Relaxed structures from a DFT study of these cases:
- C on O's site with added H near the interface of amorphous Al2O3 on amorphous InGa3Zn2O8
- C on O's site near the interface of amorphous Al2O3 on amorphous InGa3Zn2O8

They can include metastable forms and reference structures, such as a clean host or a free molecule. Learned potentials proposed many of the starting structures, and made any amorphous part.

A periodic cell (Al52CGa30In10O157Zn20), relaxed in r2SCAN:
270
Lattice="11 0 0 0 11 0 0 0 25.3497" pbc="T T T"
Ga 8.37 3.846 0.17
O 7.853 9.366 0.213
O 0.29 9.874 0.244
In 2.539 3.899 0.428
Zn 7.546 0.333 0.704
Zn 3.61 0.672 0.695
O 5.641 7.17 0.743
Ga 9.587 9.072 0.88
Ga 5.565 5.224 1.004
Ga 3.445 7.325 1.024
O 8.942 5.409 1.093
O 5.81 3.197 1.225
O 3.704 5.457 1.157
In 10.964 6.166 1.196
O 1.511 7.695 1.184
O 9.062 2.734 1.492
Zn 0.008 2.838 1.624
O 0.413 0.953 1.693
O 3.026 2.295 1.701
O 3.319 10.068 1.713
Zn 1.466 9.677 1.856
O 8.995 10.523 2.098
O 6.309 0.396 2.22
O 0.785 4.461 2.291
O 9.861 7.77 2.274
Ga 6.048 2.138 2.671
Zn 8.273 6.368 2.668
O 3.933 7.784 2.811
O 6.027 5.515 2.852
Ga 10.327 0.349 3.063
Zn 8.848 3.561 3.159
O 7.288 7.951 3.17
Ga 5.625 7.301 3.417
Ga 3.842 9.821 3.447
In 7.302 9.983 3.438
Ga 2.868 2.021 3.488
O 0.401 9.821 3.553
O 7.334 2.522 3.949
O 0.97 6.747 3.91
Ga 10.705 8.076 3.9
O 4.683 2.581 3.95
Zn 4.813 4.659 4.049
Ga 1.243 4.838 4.034
O 2.891 0.337 4.118
O 8.928 5.179 4.11
O 10.028 1.819 4.155
Zn 2.836 7.109 4.441
O 5.433 9.678 4.356
O 1.72 2.918 4.574
O 3.062 5.167 4.647
O 8.633 10.676 4.91
O 2.963 8.925 5.048
Zn 1.603 10.337 5.104
Ga 8.34 1.501 5.16
O 5.088 7.149 5.237
O 9.995 8.04 5.567
Ga 5.509 2.502 5.662
Zn 10.9 2.786 5.702
O 6.008 4.324 5.717
O 0.504 4.707 5.781
In 8.079 4.786 5.943
Ga 4.642 8.879 5.997
O 6.718 1.242 6.223
O 8.958 2.818 6.383
Zn 10.755 6.387 6.438
In 2.464 3.99 6.489
In 9.022 9.549 6.669
O 0.525 10.336 6.654
O 4.056 2.561 6.802
Zn 5.45 6.023 6.764
O 4.536 10.517 6.963
O 6.991 9.167 7.099
O 9.134 5.822 7.339
O 1.024 2.499 7.413
O 1.248 7.098 7.452
Ga 6.303 10.83 7.507
Zn 1.483 0.613 7.706
O 3.587 5.276 7.687
O 4.141 8.117 7.783
Ga 0.775 8.796 7.754
O 8.676 0.255 8.094
In 7.968 2.295 8.319
Ga 4.349 1.911 8.491
O 10.037 8.907 8.451
Ga 3.826 9.825 8.643
Zn 2.774 6.878 8.718
In 6.168 7.763 8.728
O 6.039 1.24 8.765
O 3.071 0.703 8.875
C 6.795 4.213 8.911
O 1.981 9.492 8.908
Ga 4.884 4.833 8.975
Zn 9.378 5.168 9.069
Ga 0.366 2.738 9.155
O 9.644 3.255 9.442
O 5.519 9.766 9.511
O 0.191 0.89 9.632
O 7.464 4.91 9.683
Ga 9.504 0.014 9.786
O 4.247 3.24 9.755
O 1.512 4.005 9.853
O 4.654 6.372 10
Ga 9.442 8.046 9.964
O 7.696 7.636 10.106
Zn 1.812 10.993 10.333
O 10.08 6.378 10.379
Zn 6.269 0.271 10.572
O 8.17 1.096 10.581
O 2.018 6.987 10.651
Ga 2.876 3.328 10.947
O 9.833 9.582 11.016
In 0.708 5.466 11.265
O 2.975 9.817 11.297
O 2.321 1.682 11.515
Zn 7.773 6.302 11.638
In 9.134 2.645 11.687
Ga 4.365 6.389 11.818
Ga 2.153 8.336 11.924
O 5.279 1.036 12.069
O 10.947 3.606 12.075
O 3.427 4.684 12.093
O 8.198 4.486 12.186
O 6.038 6.866 12.431
Zn 3.645 0.159 12.513
O 10.239 1.067 12.825
Ga 1.02 1.458 12.844
Ga 9.822 9.134 12.866
O 3.45 7.51 13.011
O 8.493 7.843 12.959
O 0.599 8.351 13.026
Ga 6.165 1.866 13.415
O 0.663 5.666 13.359
Ga 6.736 8.222 13.529
O 1.952 10.994 13.516
O 8.004 2.119 13.645
O 5.966 3.679 13.675
Zn 4.096 4.132 13.782
O 6.556 10.023 13.777
Al 0.135 4.07 13.858
Al 7.813 4.101 13.854
O 1.341 2.769 14.033
Al 0.712 7.099 14.32
O 9.705 10.036 14.469
Ga 9.413 0.95 14.598
O 9.523 4.023 14.617
O 7.49 5.608 14.819
Al 3.752 7.522 14.845
O 4.195 5.714 15.019
O 5.504 1.356 15.123
O 5.771 7.617 15.101
O 3.409 9.317 15.123
Al 2.035 10.463 15.168
O 2.103 6.846 15.319
Al 6.471 10.836 15.312
O 10.343 7.291 15.372
O 3.3 3.433 15.516
Al 5.87 5.797 15.635
Al 8.781 6.498 15.74
Al 1.5 2.515 15.816
O 8.056 0.377 15.921
O 10.552 1.905 15.892
O 0.844 4.298 15.87
Al 2.538 5.147 15.858
O 2.323 0.957 16.045
Al 9.963 9.005 15.974
O 0.706 9.651 16.05
O 8.279 8.219 16.101
Al 4.807 2.699 16.17
Al 9.838 3.566 16.39
O 5.835 4.129 16.487
O 5.772 9.809 16.537
Al 6.614 8.216 16.75
Al 4.11 9.366 16.768
O 9.033 5.19 16.948
O 8.139 2.878 16.964
O 4.112 7.651 17.035
O 6.721 6.374 17.194
Al 7.357 4.431 17.369
Al 8.029 1.216 17.484
O 2.652 5.303 17.605
O 4.379 1.95 17.668
O 2.948 10.207 17.662
O 1.623 2.576 17.767
Al 1.2 9.627 17.78
Al 2.755 1.036 17.917
O 10.26 9.126 18.105
O 10.401 3.478 18.195
Al 2.933 6.975 18.151
O 1.477 7.963 18.244
O 6.608 0.622 18.342
Al 1.277 4.343 18.339
O 9.439 0.827 18.483
Al 0.003 1.812 18.53
O 6.931 8.544 18.477
O 0.974 0.223 18.578
O 0.207 5.737 18.588
Al 9.547 5.064 18.947
Al 7.33 6.841 18.942
Al 10.832 7.441 18.959
O 7.589 4.782 19.093
O 9.077 6.872 19.092
Al 5.21 1.561 19.215
Al 9.54 10.261 19.345
Al 6.461 10.066 19.392
O 4.803 9.356 19.642
O 3.468 0.947 19.678
O 3.543 6.801 19.779
O 6.041 2.909 20.132
O 1.986 4.245 20.056
O 6.042 6.442 20.099
O 0.56 1.904 20.246
O 8.049 10.098 20.232
Al 1.082 0.158 20.473
Al 6.229 4.699 20.524
O 5.784 0.459 20.627
Al 4.99 7.836 20.635
O 2.194 9.744 20.587
O 9.874 4.692 20.666
O 0.269 7.495 20.68
Al 3.874 10.478 20.678
Al 3.033 5.495 20.822
O 10.535 10.327 20.768
Al 1.415 3.029 21.231
O 4.456 4.599 21.395
Al 6.649 1.809 21.479
Al 0.136 5.817 21.532
Al 1.821 8.147 21.524
O 6.338 8.594 21.601
O 8.332 2.333 21.945
O 1.892 6.252 21.925
O 3.681 8.199 21.886
Al 7.699 9.572 21.892
O 7.269 4.87 22.03
Al 8.951 4.197 22.122
O 2.782 2.438 22.248
O 1.103 0.402 22.276
O 0.534 3.995 22.372
O 4.014 10.923 22.489
Al 10.72 10.166 22.582
Al 4.218 3.387 22.665
O 9.19 9.046 22.71
O 5.706 2.449 22.846
O 9.864 6.01 22.764
O 7.196 0.097 22.853
Al 2.582 0.815 23.042
O 0.916 8.822 23.027
Al 8.54 1.367 23.447
Al 6.648 5.752 23.448
O 5.08 6.385 23.435
Al 9.321 7.456 23.528
Al 4.289 7.904 23.486
Al 5.469 10.8 23.538
O 10.034 0.47 23.863
O 9.348 3.711 23.896
Al 0.113 3.953 24.041
O 7.656 7.1 24.033
O 5.457 9.135 24.149
O 4.107 3.471 24.427
O 2.97 8.002 24.649
O 2.189 0.524 24.697
O 7.581 1.923 24.846
Al 5.764 2.604 24.774
O 6.691 4.554 24.816
Al 1.144 8.367 24.766
O 5.196 0.861 24.924
O 0.619 2.579 25.031
O 0.982 5.153 24.979
O 10.345 7.684 24.962
Al 6.651 8.18 25.06
Al 0.47 0.729 25.187

A periodic cell (Al52CGa30In10O157Zn20, charge +3, net moment 1 μB), relaxed in r2SCAN:
270
Lattice="11 0 0 0 11 0 0 0 25.3497" pbc="T T T"
Ga 8.441 3.81 0.093
O 7.87 9.351 0.243
O 0.367 10.021 0.224
In 2.535 3.909 0.33
Zn 7.375 0.285 0.588
Zn 3.689 0.776 0.681
O 9.072 5.47 0.777
Ga 9.652 9.224 0.823
Ga 5.617 5.098 1.018
Ga 3.237 7.275 1.039
O 3.773 5.514 1.083
In 0.002 6.253 1.074
O 6.328 6.976 1.085
O 5.771 3.153 1.216
O 1.486 7.826 1.267
O 8.979 2.885 1.586
Zn 10.914 2.933 1.598
O 0.413 1.05 1.744
O 3.006 2.363 1.668
Zn 1.401 10.048 1.887
O 3.253 10.388 1.962
O 9.088 10.599 2.086
O 6.384 0.46 2.24
O 0.683 4.584 2.247
Zn 8.323 6.533 2.205
O 9.901 7.875 2.182
Ga 6.146 2.201 2.712
O 4.078 7.841 2.692
O 5.909 5.309 2.957
Ga 5.777 7.157 3.072
Ga 10.255 0.546 3.178
Zn 8.824 3.788 3.272
In 7.448 10.028 3.349
Ga 2.884 2.103 3.431
O 7.436 7.937 3.394
Ga 3.982 9.751 3.459
O 0.43 9.935 3.648
Ga 10.714 8.155 3.801
O 8.914 5.569 3.889
O 4.712 2.479 3.996
O 7.328 2.782 3.971
Ga 0.913 4.88 4.005
O 0.978 6.793 3.985
O 10.062 2.128 4.144
Zn 4.779 4.417 4.159
Zn 2.83 7.155 4.293
O 5.571 9.944 4.337
O 1.914 3.272 4.434
O 3.122 0.572 4.529
O 8.732 10.926 4.8
O 3.205 8.899 4.997
O 3.422 5.429 5.062
Zn 1.768 10.24 5.098
Ga 8.07 1.673 5.216
O 5.715 7.188 5.151
In 7.862 6.647 5.335
O 9.719 8.076 5.36
Ga 4.67 1.204 5.562
O 0.354 4.735 5.772
Zn 10.593 2.915 5.869
Ga 5.322 8.918 5.924
O 6.479 1.111 6.081
In 2.366 3.995 6.445
Zn 10.601 6.406 6.442
Zn 4.44 6.329 6.503
In 9.108 9.739 6.534
O 8.867 2.559 6.607
O 0.562 10.364 6.609
O 3.939 2.518 6.757
O 6.167 5.086 6.772
O 7.025 9.204 6.84
O 4.627 10.582 6.837
O 8.831 6.231 7.127
O 1.101 7.176 7.305
O 0.927 2.622 7.419
Zn 1.38 0.771 7.619
O 4.617 8.031 7.585
Ga 6.488 10.879 7.583
Ga 0.766 8.881 7.73
O 3.194 5.386 7.854
C 6.167 4.728 7.973
O 8.434 0.112 8.109
Ga 3.849 9.829 8.393
Ga 4.3 1.954 8.465
In 8.05 2.256 8.467
O 10.042 9.079 8.471
O 7.197 4.26 8.584
O 3.038 0.624 8.736
O 6.051 1.409 8.745
Zn 8.97 5.291 8.777
O 2.214 9.122 8.813
Zn 2.254 6.875 8.88
Ga 4.524 4.913 9.056
Ga 0.274 2.808 9.187
In 5.969 7.889 9.24
O 9.568 3.409 9.432
O 5.535 9.935 9.381
O 0.153 0.857 9.504
Ga 9.502 10.884 9.731
O 4.174 3.25 9.769
O 1.463 4.003 9.919
O 7.745 7.204 9.897
Ga 9.436 7.968 9.86
O 10.164 6.307 9.965
O 4.575 6.458 10.062
Zn 1.854 0.023 10.267
O 8.204 1.123 10.484
Zn 6.242 0.478 10.571
O 1.879 6.923 10.772
Ga 2.801 3.314 11.02
O 9.67 9.473 10.997
In 0.477 5.413 11.268
O 2.896 9.789 11.266
O 2.263 1.634 11.482
In 9.102 2.594 11.739
Zn 7.742 6.293 11.765
Ga 4.291 6.387 11.917
Ga 2.076 8.337 11.974
O 5.214 1.045 12.079
O 10.889 3.547 12.105
O 8.133 4.472 12.138
O 3.467 4.66 12.107
O 5.985 7.035 12.298
Zn 3.616 0.085 12.529
O 10.207 0.977 12.809
Ga 0.986 1.387 12.856
O 8.426 7.83 12.934
Ga 9.77 9.117 12.882
O 0.524 8.331 13.041
O 3.393 7.532 13.05
O 0.558 5.643 13.342
Ga 6.125 1.847 13.443
O 1.928 10.933 13.517
O 7.974 2.083 13.607
Ga 6.69 8.26 13.567
O 5.953 3.667 13.668
Zn 4.082 4.087 13.819
Al 7.783 4.089 13.847
O 6.523 10.059 13.786
Al 0.12 4.032 13.912
O 1.342 2.719 14.007
Al 0.655 7.062 14.327
O 9.664 9.999 14.487
Ga 9.389 0.909 14.614
O 9.472 3.978 14.607
O 7.46 5.609 14.793
Al 3.708 7.508 14.9
O 4.176 5.7 15.01
O 5.477 1.353 15.143
O 5.751 7.604 15.096
O 3.391 9.309 15.129
Al 2.006 10.432 15.184
O 2.057 6.809 15.304
Al 6.445 10.839 15.343
O 10.302 7.262 15.388
O 3.274 3.412 15.526
Al 5.848 5.78 15.648
Al 1.477 2.483 15.81
O 0.807 4.273 15.796
Al 8.74 6.479 15.764
O 8.035 0.369 15.934
O 10.53 1.886 15.872
Al 2.5 5.123 15.851
O 2.299 0.928 16.049
Al 9.942 8.975 16.002
O 8.251 8.21 16.098
O 0.682 9.616 16.064
Al 4.779 2.689 16.2
Al 9.799 3.536 16.399
O 5.817 4.117 16.498
O 5.753 9.792 16.553
Al 6.601 8.204 16.759
Al 4.09 9.354 16.773
O 9.014 5.162 16.949
O 8.115 2.853 16.973
O 4.071 7.626 16.993
O 6.714 6.359 17.197
Al 7.343 4.402 17.388
Al 8.02 1.197 17.505
O 2.618 5.287 17.592
O 4.342 1.924 17.683
O 2.93 10.173 17.681
O 1.596 2.564 17.754
Al 1.176 9.591 17.798
Al 2.72 1.002 17.922
O 10.253 9.101 18.133
O 10.37 3.454 18.213
Al 2.926 6.951 18.156
O 1.462 7.926 18.274
O 6.592 0.614 18.36
Al 1.315 4.306 18.401
O 9.429 0.806 18.503
O 6.936 8.529 18.479
O 0.974 0.205 18.581
Al 10.99 1.794 18.555
O 0.232 5.677 18.722
Al 7.342 6.832 18.944
Al 9.546 5.025 18.992
Al 10.834 7.408 19.013
O 7.582 4.743 19.113
O 9.085 6.832 19.088
Al 5.17 1.546 19.222
Al 6.468 10.056 19.383
Al 9.543 10.242 19.373
O 3.436 0.914 19.698
O 4.833 9.322 19.681
O 3.604 6.773 19.753
O 2.12 4.181 20.048
O 6.094 6.447 20.143
O 0.592 1.901 20.248
O 5.981 2.899 20.154
O 8.041 10.05 20.255
Al 1.135 0.145 20.469
Al 6.234 4.693 20.533
O 5.748 0.429 20.634
O 2.235 9.702 20.618
O 0.235 7.488 20.741
Al 5.017 7.817 20.668
Al 3.905 10.461 20.7
O 9.82 4.707 20.756
Al 3.086 5.486 20.817
O 10.566 10.345 20.771
Al 1.51 2.984 21.228
Al 6.606 1.762 21.464
O 4.522 4.68 21.501
Al 0.193 5.771 21.55
Al 1.839 8.12 21.549
O 6.319 8.565 21.733
O 8.31 2.214 21.864
O 1.937 6.251 21.879
O 3.725 8.09 21.948
Al 7.727 9.515 21.92
Al 8.859 3.965 22.037
O 7.273 4.82 22.043
O 2.885 2.393 22.218
O 1.162 0.41 22.273
O 0.668 4.001 22.33
O 4.051 10.844 22.547
Al 10.766 10.186 22.572
Al 4.269 3.373 22.67
O 9.255 9.029 22.697
O 7.222 0.035 22.888
O 5.742 2.418 22.858
Al 2.639 0.807 23.045
O 10.226 5.975 23.024
O 0.978 8.864 23.037
Al 8.559 1.324 23.424
Al 6.736 5.72 23.482
Al 9.474 7.451 23.522
Al 4.339 7.929 23.559
Al 5.52 10.72 23.573
O 10.077 0.493 23.839
O 9.351 3.646 23.768
Al 0.069 4.239 23.934
O 5.256 6.502 23.86
O 7.801 7.062 23.961
O 5.497 9.104 24.32
O 4.156 3.462 24.427
O 2.228 0.686 24.721
O 2.993 8.076 24.711
O 7.638 1.916 24.828
Al 5.828 2.599 24.757
O 6.736 4.472 24.803
Al 1.18 8.512 24.784
O 1.125 5.276 24.933
O 5.299 0.822 24.953
O 0.553 2.76 25.018
O 10.419 7.838 24.967
Al 6.761 8.052 25.044
Al 0.483 0.896 25.152

A periodic cell (Al52CGa30In10O157Zn20, charge +4), relaxed in r2SCAN:
270
Lattice="11 0 0 0 11 0 0 0 25.3497" pbc="T T T"
Ga 8.488 3.699 0.05
O 7.932 9.342 0.228
In 2.548 3.83 0.279
Ga 5.518 5.237 0.323
O 0.381 9.93 0.278
Zn 7.599 0.322 0.78
Zn 3.685 0.697 0.776
Ga 9.66 9.143 0.887
O 6.389 6.805 0.955
O 5.893 3.303 1.147
O 9.021 5.256 1.055
Ga 3.278 7.289 1.229
O 3.828 5.425 1.258
In 10.941 6.185 1.261
O 9.181 2.631 1.43
O 1.483 7.746 1.384
Zn 0.14 2.895 1.554
O 0.497 0.995 1.719
O 3.046 2.395 1.734
Zn 1.457 9.909 1.936
O 3.343 10.138 1.869
O 9.007 10.575 2.128
O 9.779 7.789 2.242
O 6.346 0.53 2.306
Zn 7.996 6.495 2.277
O 0.687 4.525 2.442
Ga 6.086 2.301 2.641
Zn 9.102 3.834 2.859
O 4.034 7.727 2.874
Ga 10.302 0.486 3.064
Zn 4.334 4.754 3.119
O 7.307 8.019 3.345
Ga 2.816 2.107 3.524
O 6.04 5.534 3.531
In 7.264 10.044 3.485
O 0.314 9.886 3.597
Ga 3.857 9.99 3.606
O 7.406 2.808 3.847
Ga 5.673 7.368 3.752
O 4.644 2.749 3.863
O 8.985 5.369 3.932
Ga 10.494 8.163 3.88
O 0.783 6.802 4.147
O 2.844 0.456 4.247
O 10.007 1.895 4.229
Ga 1.216 4.842 4.169
Zn 2.645 7.294 4.279
O 5.414 9.688 4.49
O 3.076 5.365 4.557
O 1.753 3.043 4.674
In 7.414 4.684 4.972
O 8.54 10.792 4.961
Ga 8.237 1.633 5.095
O 2.927 8.991 5.105
Zn 1.504 10.396 5.141
Ga 5.221 2.541 5.641
O 5.202 7.281 5.569
O 9.852 8.089 5.588
Zn 10.611 2.907 5.841
O 0.434 4.734 5.94
O 6.5 1.252 5.953
Zn 4.481 5.621 6.062
Zn 10.965 6.585 6.135
O 5.843 4.204 6.174
Ga 4.529 8.9 6.184
O 8.664 2.994 6.35
In 9.026 9.703 6.704
O 0.41 10.317 6.683
O 3.795 2.416 6.791
In 2.225 3.829 6.775
O 8.07 6.276 6.898
O 4.461 10.53 7.112
Ga 6.267 10.95 7.315
O 1.305 7.124 7.429
O 7.003 9.274 7.374
O 0.741 2.457 7.496
C 7.124 6.54 7.467
Zn 1.303 0.585 7.841
O 3.629 5.153 7.759
Ga 0.713 8.781 7.788
O 4.143 8.17 8.024
O 8.732 0.419 8.053
In 7.886 2.474 8.28
O 9.951 8.779 8.396
Ga 4.311 1.87 8.47
O 6.072 1.318 8.627
Zn 2.819 6.815 8.7
Ga 3.707 9.911 8.843
O 6.936 4.324 8.914
O 1.834 9.607 8.924
O 2.98 0.769 8.957
Ga 5.142 4.746 9.015
In 6.011 8.05 9.131
Ga 0.176 2.789 9.283
O 9.433 3.299 9.513
O 0.067 0.937 9.747
O 4.338 3.229 9.713
Ga 9.386 0.035 9.775
O 1.525 3.955 9.778
O 5.339 9.893 9.823
O 4.855 6.309 9.936
Ga 9.421 7.92 9.923
Zn 8.486 5.045 9.97
O 7.713 7.223 9.972
O 10.088 6.245 10.198
Zn 1.702 0.078 10.427
Zn 6.222 0.425 10.621
O 8.075 1.062 10.625
O 2.223 6.923 10.664
Ga 2.921 3.297 10.894
O 9.663 9.52 10.919
In 0.714 5.44 11.163
O 2.916 9.838 11.247
O 2.303 1.702 11.533
In 9.106 2.531 11.735
Ga 4.167 6.44 11.715
Zn 7.566 6.449 11.933
Ga 2.103 8.375 11.918
O 10.88 3.587 11.985
O 8.109 4.571 12.004
O 3.432 4.676 12.023
O 5.167 1.161 12.069
O 5.82 7.176 12.29
Zn 3.629 0.139 12.525
O 10.231 1.032 12.821
Ga 9.743 9.165 12.789
Ga 1.016 1.43 12.872
O 8.312 7.985 12.923
O 0.493 8.31 12.892
O 3.316 7.508 13.033
O 0.691 5.63 13.245
Ga 6.101 1.918 13.425
Ga 6.552 8.413 13.525
O 1.918 10.939 13.51
O 7.963 2.163 13.575
O 5.956 3.75 13.6
Al 0.116 4.059 13.784
Al 7.788 4.138 13.765
Zn 4.076 4.18 13.761
O 6.432 10.198 13.779
O 1.33 2.779 14
Al 0.693 7.06 14.212
O 9.681 10.049 14.387
O 9.493 4.032 14.507
Ga 9.398 0.961 14.605
O 7.468 5.662 14.707
Al 3.678 7.512 14.863
O 4.179 5.736 15.004
O 5.492 1.451 15.149
O 5.76 7.663 15.084
O 3.364 9.307 15.114
O 10.286 7.285 15.2
Al 1.99 10.447 15.19
O 2.028 6.823 15.295
Al 6.426 10.93 15.362
O 3.267 3.457 15.506
Al 5.865 5.826 15.611
Al 8.747 6.51 15.698
O 10.544 1.914 15.839
Al 1.475 2.511 15.802
O 0.778 4.288 15.832
Al 9.952 8.986 15.818
O 8.057 0.392 15.913
Al 2.477 5.145 15.855
O 2.293 0.948 16.038
O 8.305 8.255 16.08
O 0.64 9.638 16.077
Al 4.772 2.758 16.203
Al 9.882 3.598 16.349
O 5.852 4.163 16.47
O 5.747 9.834 16.541
Al 6.639 8.258 16.719
Al 4.087 9.352 16.745
O 8.179 2.869 16.922
O 9.063 5.197 16.869
O 4.09 7.631 16.993
O 6.789 6.402 17.136
Al 7.412 4.416 17.322
Al 8.08 1.223 17.495
O 2.632 5.296 17.596
O 4.354 1.944 17.674
O 2.926 10.169 17.662
O 1.611 2.563 17.768
Al 1.147 9.581 17.827
Al 2.729 0.999 17.918
O 10.395 3.468 18.222
Al 2.958 6.958 18.164
O 1.49 7.913 18.277
O 10.328 9.097 18.303
O 6.641 0.626 18.35
Al 1.351 4.302 18.424
O 6.987 8.564 18.44
O 9.454 0.811 18.543
O 1.009 0.211 18.618
Al 0.019 1.806 18.6
O 0.282 5.667 18.831
Al 7.389 6.862 18.887
Al 9.587 5.004 19.037
O 7.644 4.708 19.055
O 9.12 6.804 19.116
Al 10.869 7.421 19.068
Al 5.199 1.538 19.195
Al 6.519 10.066 19.369
Al 9.568 10.248 19.446
O 3.483 0.89 19.696
O 3.628 6.785 19.77
O 4.924 9.292 19.77
O 6.118 6.415 20.038
O 6.013 2.89 20.13
O 2.2 4.14 20.058
O 0.64 1.894 20.298
O 8.051 10.001 20.311
Al 6.306 4.677 20.433
Al 1.178 0.126 20.506
O 5.786 0.428 20.628
Al 5.069 7.759 20.698
O 2.293 9.677 20.671
Al 3.963 10.455 20.722
O 9.872 4.644 20.796
Al 3.139 5.469 20.807
O 0.28 7.483 20.8
O 10.593 10.369 20.841
Al 1.588 2.965 21.261
Al 6.607 1.769 21.444
O 4.593 4.689 21.488
Al 0.255 5.741 21.544
Al 1.9 8.084 21.593
O 6.424 8.312 21.814
O 8.317 2.117 21.911
O 7.355 4.787 21.925
O 1.998 6.218 21.887
Al 8.9 3.855 22.031
O 3.796 8.009 22.024
Al 7.756 9.389 21.957
O 1.233 0.37 22.323
O 2.954 2.381 22.294
O 0.772 4.003 22.358
Al 10.833 10.134 22.614
O 4.119 10.795 22.578
Al 4.334 3.402 22.667
O 9.321 8.979 22.725
O 5.758 2.386 22.86
O 7.228 10.884 22.953
Al 2.715 0.765 23.087
O 10.352 5.96 23.066
O 1.035 8.798 23.117
Al 6.852 5.719 23.328
Al 8.54 1.135 23.425
Al 9.562 7.417 23.547
Al 4.365 7.799 23.642
Al 5.54 10.643 23.671
O 9.424 3.658 23.761
O 10.114 0.427 23.871
Al 0.11 4.295 23.927
O 5.27 6.288 23.926
O 7.868 7.023 23.947
O 4.276 3.637 24.446
O 5.523 8.985 24.365
O 6.874 4.378 24.571
Al 5.901 2.546 24.732
O 2.279 0.631 24.761
O 7.666 1.824 24.824
O 3.028 7.891 24.818
Al 1.197 8.384 24.862
O 5.251 0.835 24.969
O 0.662 2.723 24.981
Al 0.527 0.819 25.145
O 1.1 5.248 25.084
O 10.435 7.725 25.058
Al 6.868 8.024 25.087
